DFT results

Within RPBE, simple cubic antimony is found to have a total density of states (TDOS) at EF of 0.503 states/eV per atom and a mean Fermi velocity ⟨vF⟩ of 15.73 10⁵ m/s.
PbSi₂ (C2/m) was studied in DFT (LDA), where its total density of states (TDOS) at EF equals 0.086 states/eV per atom.
Nb2AlNi (Pmm2) (at 8 GPa) was studied in DFT (LDA), where its total density of states (TDOS) at EF equals 0.934 states/eV per atom and its mean Fermi velocity ⟨vF⟩ equals 2.730 10⁵ m/s.
Within DFT-PBE, Zr₂TaCN₂ (P3m1) (under 6 GPa pressure) is found to have a total density of states (TDOS) at EF of 0.283 states/eV per atom.
Within DFT-PBEsol, AlGaCo₂ (P4/mmm) is found to have a total density of states (TDOS) at EF of 0.534 states/eV per atom and a mean Fermi velocity ⟨vF⟩ of 2.543 10⁵ m/s.
Within LDA (VWN)+SOC, molybdenum disilicide (P6/mmm) is found to have a total density of states (TDOS) at EF of 0.502 states/eV per atom.
Within DFT-PBEsol, cesium tetrachlorocuprate (I4/mmm) is found to have a total density of states (TDOS) at EF of 0.431 states/eV per atom, a spin polarisation of the electronic states near the Fermi level of 26.41 % and a largest local spin magnetic moment μ_spin of 0.288 μ_B.
Al₃Sb (I4/mmm) was studied in DFT-r2SCAN, where its total density of states (TDOS) at EF equals 0.459 states/eV per atom and its mean Fermi velocity ⟨vF⟩ equals 12.42 10⁵ m/s.
Within DFT-PBEsol, Cu₃CdO₄ (Pm) (biaxially strained by +3.6% in the (001) plane, cell otherwise fixed) is found to have a total density of states (TDOS) at EF of 0.732 states/eV per atom and an average in-plane normal stress (+ tensile, − compressive) of 8.777 GPa.
AgCuAl2 (P2/m) (-2.4% biaxial strain in the (001) plane) was studied in DFT-PBE, where its total density of states (TDOS) at EF equals 0.321 states/eV per atom, its mean Fermi velocity ⟨vF⟩ equals 9.111 10⁵ m/s, its strain energy equals 6.144 meV atom⁻¹ and its average in-plane normal stress (+ tensile, − compressive) equals -2.165 GPa.
Within PBE+rVV10L, fcc germanium is found to have a total density of states (TDOS) at EF of 0.471 states/eV per atom, a mean Fermi velocity ⟨vF⟩ of 15.52 10⁵ m/s, an elastic constant C11 of 61.77 GPa, an elastic constant C12 of 66.55 GPa and an elastic constant C44 of 17.25 GPa.
NbTi (Cmmm) was studied in r²SCAN+D3(BJ), where its total density of states (TDOS) at EF equals 1.601 states/eV per atom and its mean Fermi velocity ⟨vF⟩ equals 3.680 10⁵ m/s.
Within DFT-PBE, VN (P-6m2) (on the lattice of TaN) is found to have a total density of states (TDOS) at EF of 0.146 states/eV per atom.
θ-tantalum nitride was studied in PW91, where its total density of states (TDOS) at EF equals 0.032 states/eV per atom.
Within DFT-PBEsol, cubic perovskite NbSrO₃ (biaxial ε∥ = +2.4%, (001) plane) (remark: doubtful: the k-mesh, or the interpolation on it, may be too coarse) is found to have a total density of states (TDOS) at EF of 0.250 states/eV per atom.
NbTa₅ (P2/m) (+2.4% [001] uniaxial strain) was studied in revPBE, where its total density of states (TDOS) at EF equals 1.245 states/eV per atom.